Computed values

## MoO(NH)(OH)Cl* decomposition to Mo(NH)(OH)Cl* + O* over Mo/N-terminated β-Mo2N(001)
r2SCAN+rVV10//rev-vdW-DF2 results
remark: this method puts whole depositions too far uphill
reaction energy for separately adsorbed reactants and products: 1.00 eV

## amorphous TiSi2O6 network, reaction Ti-O + H2O → Ti-OH + H-O of one molecule with one Ti-O bond, lowest of all such bonds tested
r2SCAN+rVV10 results
remark: this method missed its lab check on reaction energies; a learned potential made the glass; the search is unsure in glasses with a metal
ΔE_r with respect to the isolated gas molecule and the empty glass host (exothermic if < 0): -1.66 eV

## (0001)-oriented α-Al2O3 with a hydroxylated surface containing 15.3 bridged OH groups/nm², etch step *Al + *OH + HBr(g) → *Al-Br + H2O(g) (HBr turning OH into H2O), in-plane supercell area: 1.37 nm2
rev-vdW-DF2//r2SCAN+rVV10 results
remark: not checked against measurements
net reaction energy including product desorption, relative to the separated reactants: 0.28 eV
ΔE_rxn (separated reactants → separated products, most favourable site found): 0.29 eV

## C2H5* + O* → C2H4* + OH* on Ir(211)
RPBE//rev-vdW-DF2 results
remark: not checked against measurements
reaction energy for separately adsorbed reactants and products: -0.31 eV

## the reaction CH2CC* + O* → CHCC* + OH* on Ru(10-11)
rev-vdW-DF2 results
remark: not checked against measurements
reaction energy for separately adsorbed reactants and products: 0.36 eV

## dissociation of adsorbed cyclo[C(CHCH2)CHCHCHCH] into cyclo[C(CHCH)CHCHCHCH]* and H* on Al/Co-terminated CoAl(110)
optB88-vdW//rev-vdW-DF2 results
remark: not checked against measurements
reaction energy for separately adsorbed reactants and products: -0.13 eV

## Cl loss from Ta(CH3)2Cl* to give Ta(CH3)2* and Cl* on the N-terminated (10-11) facet of epsilon-TaN
RPBE//rev-vdW-DF2 results
remark: this method puts whole depositions too far uphill
reaction energy for separately adsorbed reactants and products: -0.45 eV

## surface reaction H2* + F* → HF* + H* on the Al-terminated RuAl(100) surface
rev-vdW-DF2 results
remark: not checked against measurements
reaction energy for separately adsorbed reactants and products: 1.57 eV

## reaction TiF* → Ti* + F* on Si/Ti-terminated C54-TiSi2(131) (axes a < b < c)
optB88-vdW//rev-vdW-DF2 results
remark: this method puts whole depositions too far uphill
reaction energy for separately adsorbed reactants and products: 0.52 eV

## the reaction SiClCH2CHCH2* → SiCH2CHCH2* + Cl* on Co/Si-terminated CoSi(100)
r2SCAN+rVV10//rev-vdW-DF2 results
remark: not checked against measurements; the slab's lower magnetic state isn't used
reaction energy for separately adsorbed reactants and products: 0.32 eV

## decomposition of CHNH* into HCN* and H* over Ni/Si-terminated NiSi(010) (lattice constants ordered b < a < c)
RPBE//rev-vdW-DF2 results
remark: not checked against measurements
reaction energy for separately adsorbed reactants and products: 0.22 eV

## surface reaction CH2N* → HCN* + H* on the Al-terminated γ-TiAl(110) surface
rev-vdW-DF2 results
remark: not checked against measurements
reaction energy for separately adsorbed reactants and products: -0.19 eV

## reaction TiCl* → Ti* + Cl* on Si-terminated TiSi(210) (axes b < c < a)
optB88-vdW//rev-vdW-DF2 results
remark: this method puts whole depositions too far uphill
reaction energy for separately adsorbed reactants and products: 1.04 eV

## the reaction NiO(Cp)* → NiO* + (Cp)* on Ni(111)
r2SCAN+rVV10//rev-vdW-DF2 results
remark: this method puts whole depositions too far uphill
reaction energy for separately adsorbed reactants and products: 0.17 eV

## dissociation of adsorbed SiH3CH3 into SiH2CH3* and H* on Si-terminated NbSi2(10-12)
RPBE//rev-vdW-DF2 results
remark: not checked against measurements
reaction energy for separately adsorbed reactants and products: -0.62 eV

## amorphous SiBCN with 8% H (modelled as Si28B24N54C8H10), reaction B-N + H2 → B-H + H-N of one molecule with one B-N bond, at one 1.44 Å bond picked for a low product, with the attacked B bonded to 2 N and 1 C, and the leaving N to 1 H and 2 B at angles of 104° and 114° to the bond
PBE0-D3(BJ) on r2SCAN+rVV10 geometries results
remark: the same calculation in r2SCAN+rVV10 missed its lab check on reaction energies; the glass is a bond-switching model; this glass's gap and easiest reactions may be those of defects
ΔE_r with respect to the isolated gas molecule and the empty glass host (exothermic if < 0): -1.62 eV

## amorphous hydrogenated silicon carbonitride (a-SiCN:H) containing 21 at.% hydrogen (Si46N32C26H28 model), reaction Si-H + HF → Si-F + H2 of one molecule with one Si-H bond, one 1.48 Å bond chosen for a low-energy final state, first coordination shell 1 H + 3 N around the attacked Si and 1 Si around the leaving H
r2SCAN on r2SCAN+rVV10 geometries results
remark: the same calculation in r2SCAN+rVV10 missed its lab check on reaction energies; the glass is a bond-switching model; this glass's gap and easiest reactions may be those of defects
reaction energy (relative to the gas-phase molecule and pristine glass, by-product in the gas phase, negative if exothermic): -1.54 eV

## Cl transfer from Al(CH3CH(CH2)CH3)3Cl* to the Al/Ir-terminated IrAl(110) surface to give Al(CH3CH(CH2)CH3)3* and Cl*
r2SCAN+rVV10//rev-vdW-DF2 results
remark: this method puts whole depositions too far uphill; a bond is so stretched that an adsorbate may be little more than its pieces
reaction energy for separately adsorbed reactants and products: -0.25 eV

## amorphous Si3N4 surface with 4.3 NH2 nm⁻² and 4.3 NH nm⁻², reaction Ru(tmm)(CO)3 → Ru(tmm)(CO)2* + CO (Ru(tmm)(CO)3 = tricarbonyl(trimethylenemethane)ruthenium) at a full inhibitor layer of butanal (bound by butanal → C4H8O*; 0.9 per nm²), 1.16 nm² periodic slab model
rev-vdW-DF2//r2SCAN+rVV10 results
remark: not checked against measurements; its edge-sharing tetrahedra may be unusually reactive; one patch of a glass that a learned potential made; the slab has a lower form
ΔE_rxn (separated reactants → adsorbed products): 0.12 eV
energy of the separated products relative to the separated reactants: 0.45 eV

## dissociation of adsorbed HCN into CH* and N* on Si-terminated Mo5Si3(110)
r2SCAN+rVV10//rev-vdW-DF2 results
remark: not checked against measurements
reaction energy for separately adsorbed reactants and products: -0.85 eV

## low-cristobalite SiO2(101) carrying 4.9 Si-H moieties per nm², reaction aniline → NHPh* + H* (by N-H scission, opening one of the surface's Si-O bonds), 1.63 nm² periodic slab model
optB88-vdW//r2SCAN+rVV10 results
remark: not checked against measurements
ΔE_rxn (separated reactants → adsorbed products): 0.91 eV

## P-doped amorphous SiO2 (PSG) with eight Si atoms for every P atom (simulation cell Si32P4O74), reaction P=O + H2O → P(OH)-OH of one molecule with one P=O bond, at one representative 1.45 Å bond, attacked P with P–O bond lengths of 1.45, 1.57, 1.57 and 1.58 Å, double-bonded O bound to 1 P
PBE0-D3(BJ) on r2SCAN+rVV10 geometries results
remark: the same calculation in r2SCAN+rVV10 missed its lab check on reaction energies; the glass is a bond-switching model
ΔE_r with respect to the isolated gas molecule and the empty glass host (exothermic if < 0): 0.40 eV

## hydrogenated amorphous silicon nitride (a-SiN:H, 20 at.% H, Si44N62H26 supercell), reaction Si-H + CH3OH → Si-OCH3 + H2 of one molecule with one Si-H bond, single site chosen for low TS energy, bond length: 1.48 Å, attacked Si coordination: 1 H + 3 N, leaving H coordination: 1 Si
PBE0-D3(BJ) on r2SCAN+rVV10 geometries results
remark: the same calculation in r2SCAN+rVV10 missed its lab check on reaction energies; the glass is a bond-switching model
reaction energy (relative to the gas-phase molecule and pristine glass, by-product in the gas phase, negative if exothermic): -1.32 eV

## Al(N(CH3)2)2I → Al(N(CH3)2)I + N(CH3)2 (all species adsorbed, Al3Sc(111), Al/Sc termination)
rev-vdW-DF2 results
remark: this method puts whole depositions too far uphill
reaction energy for separately adsorbed reactants and products: 0.11 eV